Computed values

| Crystal | Space group | System | Method | Result |
|---|---|---|---|---|
| BaGd4Si3O13 | P6_3 | site: Gd2 | PBEsol ΔSCF | Ce³⁺ Stokes shift 0.40 eV |
| K24Bi7AuCl48 | P-1 | - | HSEsol | calculated Eg^SOC 1.89 eV; crystal density 2.84 g cm⁻³; decomposition energy (negative if stable) 23 meV per atom |
| TiCoGa4Al | P4/mmm | - | BEEF-vdW | ΔEf -0.29 eV/atom |
| LaY2B6 (01-12) | R-3m | - | r2SCAN meta-GGA | surface energy γ 1.41 J/m² |
| perovskite NdCuO3 (121) | Pnma | - | r2SCAN meta-GGA | work function 5.94 eV |
| Ba3Hf5O13 | Pmma | - | r2SCAN meta-GGA | cell volume per atom 14.3 Å³/atom |
| vanadium(II) oxide (010) | Pmmn | on: cation, u: V 3 | r2SCAN+U with 3 eV on V | adsorption energy of CO at a cation site -0.85 eV; adsorption energy of H2O at a cation site -0.66 eV; E_ads(CO) − E_ads(H2O) on a metal or metalloid ion -0.19 eV |
| Zr3Sb (110) | I-4 | - | r2SCAN meta-GGA | surface energy γ 1.45 J/m² |
| molybdenum(IV) oxide | Pnma | - | HSE06 hybrid DFT | calculated energy band gap 0.94 eV |
| Mn3Co4Si | I4/mmm | - | r2SCAN meta-GGA | crystal density 7.97 g cm⁻³; decomposition energy (negative if stable) 39 meV per atom; cohesive energy per atom 4.44 eV/atom; N(EF) 0.54 per eV per atom |
| CuTe2 | Pa-3 | - | r2SCAN+D4 | crystal density 7.37 g cm⁻³; decomposition energy (negative if stable) 37 meV per atom; N(EF) 0.57 per eV per atom |
| Sr2Ag5Zn5 (001) | Pmmm | - | r2SCAN meta-GGA | surface energy γ 0.75 J/m² |